Sc8N5 (R-3m), neutral Sc vacancy (site 3 of 4), 52-atom cell by r2SCAN → mean radial shift ⟨Δr⟩ of the defect's first neighbours (negative if inward) 0.134 Å, largest displacement magnitude among host-lattice atoms 0.143 Å
Ba₆PdAg₅ intermetallic (Cmmm), (100)-oriented surface, 8.4 Å film by MACE-MPA-0 (machine-learned potential) → surface energy 0.36 J/m²
Hf₃ZrS₃Se₅ (P1) by rev-vdW-DF2 → cell parameter a 3.704 Å, lattice parameter b 6.413 Å, unit cell dimension c 12.64 Å
Ga₂S₂Te (R-3m), ultrathin sheet, 1 layer by r²SCAN+D4 → E_form -0.45 eV/atom